When triclinic ordered FeSbSe0.75S0.25 [No. 1] is calculated with MS-PBEl (remark: doubtful: it includes the strain energy of another functional's geometry), the energy of mixing from FeSbSe and FeSbS in the P21/c structure is 6.372 meV/atom.